First-principles data

Ga-Zn-O in the amorphous phase (Ga:Zn at. ratio 1:5), Zn atom (with a share of the trapped electrons; neighbours O at 1.99, 1.99 and 2.04 Å; nearest metal Ga at 2.41 Å; 4.89 Å from the defect) at an O vacancy holding one H (charge -1; as H on metal; the missing O was bonded to 1 Ga and 2 Zn; nearest metals Zn at 1.8 Å, Zn at 2.1 Å, Zn at 2.7 Å, Zn at 2.7 Å and Ga at 2.9 Å) / DFT-r2SCAN (remark: a learned potential made the glass; metals trap two of the electrons, and in HSE06 such forms are almost never as stable as charge +1) / change in atomic-sphere s occupancy Δns (same atom, with the defect minus without): 0.10
amorphous 1:1:2 indium-gallium-zinc oxide, Zn atom (with a share of the trapped electrons; neighbours O at 1.97, 2.00 and 2.01 Å; nearest metal In at 2.53 Å; 2.34 Å from the defect) at an O vacancy holding one H (charge -1; as H on metal; the missing O was bonded to 1 In, 1 Ga and 2 Zn; nearest metals Zn at 2.1 Å, In at 2.3 Å, Zn at 2.3 Å, Ga at 2.5 Å and Ga at 3.4 Å) / DFT-r2SCAN (remark: a learned potential made the glass; metals trap two of the electrons, and in HSE06 such forms are almost never as stable as charge +1; includes a lasting rearrangement of the glass) / change in atomic-sphere s occupancy Δns (same atom, with the defect minus without): 0.05
amorphous In-Ga-Zn oxide (In:Ga:Zn = 4:1:1), Zn atom (with a share of the trapped electrons; neighbours O at 1.88 and 1.94 Å; nearest metal In at 2.60 Å; 4.47 Å from the defect) at interstitial H (charge -1; as a hydroxyl; nearest metals Zn at 2.5 Å, In at 2.8 Å, In at 2.8 Å, Ga at 3.0 Å and Ga at 3.1 Å) / DFT-r2SCAN (remark: a learned potential made the glass; it may ionize in a larger cell; metals trap two of the electrons, and in HSE06 such forms are almost never as stable as charge +1) / change in atomic-sphere s occupancy Δns (same atom, with the defect minus without): 0.13
amorphous 5:1:6 indium-gallium-zinc oxide, In atom (with a share of the trapped electrons; neighbours O at 2.12, 2.13 and 2.28 Å; nearest metal Zn at 2.59 Å; 2.67 Å from the defect) at interstitial H (charge -1; as a hydroxyl; nearest metals In at 2.6 Å, Zn at 2.6 Å, In at 2.7 Å, Zn at 2.7 Å and In at 2.8 Å) / DFT-r2SCAN (remark: a learned potential made the glass; the structure isn't a minimum in HSE06; it may ionize in a larger cell; metals trap two of the electrons, and in HSE06 such forms are almost never as stable as charge +1) / change in atomic-sphere s occupancy Δns (same atom, with the defect minus without): 0.12
InGaZnO4 quenched into the amorphous state at 3 K ps⁻¹, Ga atom (with a share of the trapped electrons; neighbours O at 1.88, 1.93 and 1.94 Å; nearest metal Zn at 2.40 Å; 1.53 Å from the defect) at an O vacancy holding one H (charge -1; as H on metal; the missing O was bonded to 2 In and 1 Zn; nearest metals Zn at 1.4 Å, Ga at 1.5 Å, In at 2.4 Å, Zn at 2.9 Å and Zn at 3.5 Å) / DFT-r2SCAN (remark: a learned potential made the glass; metals trap two of the electrons, and in HSE06 such forms are almost never as stable as charge +1) / change in atomic-sphere s occupancy Δns (same atom, with the defect minus without): 0.12
amorphous In-Ga-Zn oxide (In:Ga:Zn = 3:1:2), Ga atom (with a share of the trapped electrons; neighbours O at 1.82, 1.94 and 1.96 Å; nearest metal Zn at 2.42 Å; 1.76 Å from the defect) at an O vacancy (charge 0; the missing O was bonded to 1 In, 1 Ga and 2 Zn; nearest metals Ga at 1.8 Å, Zn at 1.9 Å, Zn at 2.4 Å, In at 2.5 Å and In at 3.4 Å) / DFT-r2SCAN (remark: a learned potential made the glass) / change in atomic-sphere s occupancy Δns (same atom, with the defect minus without): 0.10
glassy Ga2O3, Ga atom (with a share of the trapped electrons; neighbours O at 1.93, 1.93 and 1.94 Å; nearest metal Ga at 2.46 Å; 1.14 Å from the defect) at an O vacancy (charge 0; the missing O was bonded to 3 Ga; nearest metals Ga at 1.1 Å, Ga at 1.7 Å, Ga at 2.6 Å, Ga at 3.1 Å and Ga at 3.5 Å) / DFT-r2SCAN (remark: a learned potential made the glass) / change in atomic-sphere s occupancy Δns (same atom, with the defect minus without): 0.13
amorphous In-Ga oxide (In:Ga = 1:1), In atom (with a share of the trapped electrons; neighbours O at 2.12, 2.14 and 2.16 Å; H at 2.11 Å; nearest metal In at 2.83 Å; 2.11 Å from the defect) at an O vacancy holding one H (charge -1; as H on metal; the missing O was bonded to 2 In and 1 Ga; nearest metals Ga at 1.7 Å, In at 2.3 Å, In at 2.4 Å, Ga at 3.1 Å and In at 3.2 Å) / DFT-r2SCAN (remark: a learned potential made the glass; metals trap two of the electrons, and in HSE06 such forms are almost never as stable as charge +1) / change in atomic-sphere s occupancy Δns (same atom, with the defect minus without): 0.14
amorphous Ga-Zn oxide (Ga:Zn = 1:1), Ga atom (with a share of the trapped electrons; neighbours O at 1.80, 1.88 and 1.90 Å; nearest metal Zn at 2.56 Å; 1.65 Å from the defect) at an O vacancy (charge 0; the missing O was bonded to 1 Ga and 3 Zn; nearest metals Zn at 1.5 Å, Ga at 1.7 Å, Zn at 1.8 Å, Zn at 2.5 Å and Ga at 3.3 Å) / DFT-r2SCAN (remark: a learned potential made the glass) / change in atomic-sphere s occupancy Δns (same atom, with the defect minus without): 0.05
amorphous 2:2:1 indium-gallium-zinc oxide, In atom (with a share of the trapped electrons; neighbours O at 2.10, 2.15, 2.21 and 2.53 Å; nearest metal In at 2.83 Å; 4.74 Å from the defect) at interstitial H (charge -1; as a hydroxyl; nearest metals Ga at 2.4 Å, In at 2.6 Å, In at 2.7 Å, In at 3.2 Å and In at 3.2 Å) / DFT-r2SCAN (remark: a learned potential made the glass; metals trap two of the electrons, and in HSE06 such forms are almost never as stable as charge +1; includes a lasting rearrangement of the glass) / change in atomic-sphere s occupancy Δns (same atom, with the defect minus without): 0.11
amorphous 4:2:3 indium-gallium-zinc oxide, In atom (with a share of the trapped electrons; neighbours O at 2.13, 2.23, 2.26, 2.26 and 2.31 Å; nearest metal In at 2.75 Å; 2.09 Å from the defect) at an O vacancy holding one H (charge -1; as H on metal; the missing O was bonded to 3 In; nearest metals In at 1.4 Å, In at 2.1 Å, In at 2.3 Å, Zn at 2.9 Å and Zn at 3.3 Å) / DFT-r2SCAN (remark: a learned potential made the glass; it may ionize in a larger cell; metals trap two of the electrons, and in HSE06 such forms are almost never as stable as charge +1) / change in atomic-sphere s occupancy Δns (same atom, with the defect minus without): 0.10
amorphous 1:3:6 indium-gallium-zinc oxide, Zn atom (with a share of the trapped electrons; neighbours O at 2.00, 2.11 and 2.21 Å; nearest metal Zn at 2.50 Å; 1.53 Å from the defect) at an O vacancy (charge 0; the missing O was bonded to 1 Ga and 3 Zn; nearest metals Zn at 1.5 Å, Zn at 1.6 Å, Zn at 1.9 Å, Ga at 2.6 Å and Zn at 3.1 Å) / DFT-r2SCAN (remark: a learned potential made the glass; includes a lasting rearrangement of the glass) / change in atomic-sphere s occupancy Δns (same atom, with the defect minus without): 0.11